When a freestanding sheet of WMo2Se6 (Cm) (2 monolayers) is calculated with MACE-MPA-0+D3(BJ) (machine-learned potential), the cleavage energy is 0.51 J/m2. We ran rVV10 on a sheet of TaSn3S4Se4 (Pm) (2 layers) and found that its cleavage energy is 0.38 J/m2. When a freestanding sheet of WSTe (R3m) (2 monolayers) is calculated with PET-MAD-S 1.6+D3(BJ) (machine-learned potential), the cleavage energy is 0.38 J/m2. We ran r2SCAN+D3(BJ) on a sheet of Ga2SeS (P-3m1) (3 layers) and found that its cleavage energy is 0.27 J/m2. We ran HSE06+D3 on a freestanding sheet of HfS2Cl2 (C2/m) (thickness 1 layer) and found that its cleavage energy is 0.18 J/m2. We ran rVV10 on a freestanding sheet of In2Te3 (P1) (3 monolayers) and found that its cleavage energy is 0.40 J/m2. We ran DFT-LDA on a freestanding sheet of PtS2 (P6_3mc) (4 monolayers) and found that its cleavage energy is 0.25 J/m2. We ran PET-OMAD-S+D3(BJ) (machine-learned potential) on a freestanding sheet of CaZnAsCl (R-3m) (2 monolayers) and found that its cleavage energy is 0.40 J/m2. When a sheet of SbSe2 (C2/m) (2 layers) is calculated with HSE06+D3, the cleavage energy is 0.30 J/m2. When a freestanding sheet of Mo2VS3Se3 (Cm) (2 monolayers) is calculated with r2SCAN+D3(BJ), the cleavage energy is 0.49 J/m2. We ran r2SCAN+D3(BJ)-ATM on a freestanding sheet of HfPtSe2Te2 (Cm) (3 monolayers) and found that its cleavage energy is 0.29 J/m2. We ran r2SCAN+D3(BJ) on a sheet of HgBr2 (P-3m1) (3 layers) and found that its cleavage energy is 0.21 J/m2.